{"formula": "trigonal Nb3TeBr3Cl4", "sg": "P3m1, trigonal", "xc": "r2SCAN+rVV10", "formation energy [eV per atom]": -1.33}
{"formula": "cubic ordered CsSr0.5Ca0.5Br3", "sg": "Fm-3m, cubic", "xc": "r2SCAN+rVV10", "formation energy [eV per atom]": -2.26}
{"formula": "trigonal barium bismuth osmium oxide BaBiOsO6", "sg": "P312, trigonal", "xc": "DFT-r2SCAN", "formation energy [eV per atom]": -1.63}
{"formula": "tetragonal LaTiSn intermetallic", "sg": "P4/nmm, tetragonal", "xc": "DFT-r2SCAN", "formation energy [eV per atom]": -0.59}
{"formula": "orthorhombic barium nickel silicide BaNi2Si", "sg": "Pmmn, orthorhombic", "xc": "DFT-r2SCAN", "formation energy [eV per atom]": -0.47}
{"formula": "Mg2TiCo5B2", "sg": "P4/mbm", "xc": "DFT-r2SCAN", "formation energy [eV per atom]": -0.18}
{"formula": "Cs3K3MnCl8", "sg": "R-3m", "xc": "r2SCAN+U+rVV10", "formation energy [eV per atom]": -2.10}
{"formula": "monoclinic ordered Hf0.75Zr0.25Pt", "sg": "Pm, monoclinic", "xc": "DFT-r2SCAN", "formation energy [eV per atom]": -1.20}
{"formula": "cubic cesium calcium cadmium chloride Cs2CaCdCl6", "sg": "Fm-3m, cubic", "xc": "r2SCAN+rVV10", "formation energy [eV per atom]": -2.28}
{"formula": "LiBaBiS3", "sg": "Pnma", "xc": "DFT-r2SCAN", "formation energy [eV per atom]": -1.41}
{"formula": "MgZn2Sb2", "sg": "P-3m1", "xc": "DFT-r2SCAN", "formation energy [eV per atom]": -0.19}
{"formula": "monoclinic thallium lanthanum holmium selenide Tl3La2HoSe6", "sg": "C2/m, monoclinic", "xc": "r2SCAN+rVV10", "formation energy [eV per atom]": -1.63}
{"formula": "tetragonal MoPt6Au intermetallic", "sg": "P4/mmm, tetragonal", "xc": "DFT-r2SCAN", "formation energy [eV per atom]": -0.17}
{"formula": "Y3Au3Al8", "sg": "C2/m", "xc": "DFT-r2SCAN", "formation energy [eV per atom]": -0.63}
{"formula": "hexagonal calcium silicide Ca5Si7", "sg": "P-62m, hexagonal", "xc": "DFT-r2SCAN", "formation energy [eV per atom]": -0.49}
{"formula": "tetragonal ScCrRu4Ga2 intermetallic", "sg": "P4/mmm, tetragonal", "xc": "DFT-r2SCAN", "formation energy [eV per atom]": -0.34}
{"formula": "rhombohedral LaMgCu2 intermetallic", "sg": "R-3m, rhombohedral", "xc": "DFT-r2SCAN", "formation energy [eV per atom]": -0.15}
{"formula": "atacamite (Cu2(OH)3Cl)", "xc": "r2SCAN+U", "formation energy [eV per atom]": -0.97, "measured": "formation enthalpy = -396.2 kcal/mol for Cu4Cl2(OH)6 (atacamite)"}
{"formula": "triclinic C8H9NO9Zn", "sg": "P-1, triclinic", "xc": "r2SCAN+rVV10", "formation energy [eV per atom]": -0.69}
{"formula": "hexagonal ScTiAl6 intermetallic", "sg": "P-6m2, hexagonal", "xc": "DFT-r2SCAN", "formation energy [eV per atom]": -0.38}
{"formula": "orthorhombic BaLaAgTe2S", "sg": "Cmcm, orthorhombic", "xc": "r2SCAN+rVV10", "formation energy [eV per atom]": -1.70}
{"formula": "trigonal Ca2PdGa6 intermetallic", "sg": "P-3m1, trigonal", "xc": "DFT-r2SCAN", "formation energy [eV per atom]": -0.51}
{"formula": "monoclinic manganese iron oxide Mn9Fe4O24", "sg": "Cm, monoclinic", "xc": "r2SCAN+U", "formation energy [eV per atom]": -1.70}
{"formula": "tetragonal HfNbGe2Sb2", "sg": "P4mm, tetragonal", "xc": "DFT-r2SCAN", "formation energy [eV per atom]": -0.45}
{"formula": "Ba4YPd3O12", "sg": "R-3m", "xc": "DFT-r2SCAN", "formation energy [eV per atom]": -2.03}
{"formula": "monoclinic MnPd6Zn3 intermetallic", "sg": "P21/m, monoclinic", "xc": "DFT-r2SCAN", "formation energy [eV per atom]": -0.52}
{"formula": "orthorhombic Er2NiSn6 intermetallic", "sg": "Cmmm, orthorhombic", "xc": "DFT-r2SCAN", "formation energy [eV per atom]": -0.46}
{"formula": "tetragonal potassium copper phosphide KCu2P", "sg": "I41/amd, tetragonal", "xc": "DFT-r2SCAN", "formation energy [eV per atom]": -0.24}
{"formula": "tetragonal LaPdGa5 intermetallic", "sg": "P4/mmm, tetragonal", "xc": "DFT-r2SCAN", "formation energy [eV per atom]": -0.52}
{"formula": "monoclinic Li2Cr2O7·2H2O", "sg": "C2/c, monoclinic", "xc": "DFT-r2SCAN", "formation energy [eV per atom]": -1.66}
{"formula": "trigonal Mg5O4(OH)2", "sg": "P-3m1, trigonal", "xc": "r2SCAN+rVV10", "formation energy [eV per atom]": -2.58}
{"formula": "tetragonal NdNi2B2C", "sg": "I4/mmm, tetragonal", "xc": "DFT-r2SCAN", "formation energy [eV per atom]": -0.49}